Simulation summary

monoclinic InGaO3 in C2/m, (100) surface, 12.7 Å film / LDA (remark: doubtful: it includes the strain energy of another functional's geometry) / surface energy σ: 0.72 J m-2
tetragonal Ni3S4 in I41/amd, copper-on-nickel substitution (4-fold site), sublattice concentration 1/12 / optB88-vdW (remark: doubtful: it includes the strain energy of another functional's geometry) / substitution energy: 0.48 eV
orthorhombic NiSi in Pmmn / PBE / mean density of states in a window of roughly ±0.2 eV centred on E_F: 0.272 states/eV per atom / average band velocity magnitude at E_F: 5.845 10⁵ m/s
monoclinic Si8GeC5Sn2 in Cm / PBE / mass per unit volume: 3.941 g cm⁻³ / average nearest-neighbor distance: 2.015 angstrom / unit-cell parameter a: 24.40 angstrom / lattice parameter b: 3.460 angstrom / cell length c: 6.134 angstrom / lattice angle β of the conventional cell: 104.5 °
monoclinic SbTaSe4 in Cm / LDA / mean density of states in a window of roughly ±0.2 eV centred on E_F: 0.346 states/eV per atom
monoclinic Al4Ti in C2/m / LDA / mean density of states in a window of roughly ±0.2 eV centred on E_F: 0.487 states/eV per atom
trigonal ZrSSe in P3m1, two-dimensional crystal, 1-layer-thick film / LDA / computed lowest direct band-gap energy E_dir: 1.151 eV
tetragonal Mo2W in I4/mmm, (001) facet, 14.1 Å thick film / PBEsol / surface energy σ: 3.59 J m-2
trigonal ordered In0.5Ga0.5P0.5As0.5 in P3m1, (11-20) facet, 8.3 Å thick film / r²SCAN+D3(BJ) / VBM depth below vacuum: 5.52 eV
hexagonal ordered GaTe0.5Se0.5 in P-6m2, sulfur-on-tellurium substitution, sublattice concentration 1/8 / PET-OMat-S+D3(BJ) (machine-learned potential) / substitution energy: -0.85 eV
Ta2O5 in Cmmm, Ti substituting for Ta, 1 in 8 / HSE06 (remark: doubtful) / net μ_spin per cell: 0.500 μB / largest single-site spin moment (m_max): 0.082 μB
CuPt-ordered InGaP2 in R3m, (11-20) surface, 8.1 Å film / PBEsol (remark: doubtful: it includes the strain energy of another functional's geometry) / surface energy σ: 0.71 J m-2